MnIn4 (space group Im-3m)
functional: TPSS
remark: doubtful: it includes the strain energy of another functional's geometry
formation energy: 0.08 eV atom⁻¹

TaNbVSi6 (space group P2)
functional: rev-vdW-DF2
remark: doubtful: it includes the strain energy of another functional's geometry
formation energy: -0.44 eV atom⁻¹

Ag2HgGeTe4 (space group I-42m)
functional: DFT-PBEsol
formation energy: -0.06 eV atom⁻¹

TaTi3Si4 (space group Pm)
functional: rMS-RPBEl
formation energy: -0.67 eV atom⁻¹

Al5PSb4 (space group Imm2)
functional: DFT-r2SCAN
formation energy: -0.33 eV atom⁻¹

RbCdYF6 (space group P312)
functional: r2SCAN+D3(BJ)-ATM
remark: doubtful: it includes the strain energy of another functional's geometry
formation energy: -3.42 eV atom⁻¹

Pd7Zn (space group Fm-3m)
functional: PET-MAD-S 1.6 (machine-learned potential)
formation energy: -0.19 eV atom⁻¹

Rb2AgZrOF5 (space group I4mm)
functional: DFT-PBEsol
formation energy: -2.75 eV atom⁻¹

TiRh2Zn (space group P4/mmm)
functional: MS-PBEl
formation energy: -0.79 eV atom⁻¹

PtCdAg2 (space group P-6m2)
functional: SevenNet-0 (machine-learned potential)
formation energy: 0.04 eV atom⁻¹

Al5AgSe8 (space group F-43m)
functional: PET-MAD-S 1.6 (machine-learned potential)
formation energy: -0.88 eV atom⁻¹

Pt2CdGa2 (space group P-3m1)
functional: RPA@r2SCAN
formation energy: -0.50 eV atom⁻¹

NiAu4In (space group P4/mmm)
functional: DFT-r2SCAN
formation energy: 0.01 eV atom⁻¹

changchengite (IrBiS)
functional: DFT (LDA)
formation energy: -0.38 eV atom⁻¹

HfTiGe (space group Ima2)
functional: r2SCAN+rVV10
formation energy: -0.67 eV atom⁻¹

CaMgSbCl (space group R-3m)
functional: r2SCAN+D3(BJ)
formation energy: -1.59 eV atom⁻¹